At the HSE06 level, Se on O's site in InGaZnO4 [P2/m] (Ga and Zn ordered in rows, charge +3, spin 1/2, on the O site with 1 Ga and 3 In at a mean 2.15 Å, about C1 symmetry, nucleus: O with 1 Se at 1.84 Å, 1 Ga at 1.93 Å and 1 Zn at 2.11 Å, 1.84 Å from the atom with the most spin) (remark: this charge is never the stable one) shows a Np↑ − Np↓ in the atom's PAW sphere of 0.025 electrons.

At the r2SCAN level, the 12 Zn atoms in amorphous In-Ga-Zn-O (In:Ga:Zn = 4:1:1) (quenched structure 4, no defects) (remark: such values missed their lab check; a learned potential made the glass) shows a mean absolute C_Q(⁶⁷Zn) (all sites) of 21.8 MHz, a mean absolute ⁶⁷Zn C_Q of the 6 ZnO4 sites of 23.7 MHz and a mean absolute ⁶⁷Zn C_Q of the 6 ZnO5 sites of 19.9 MHz.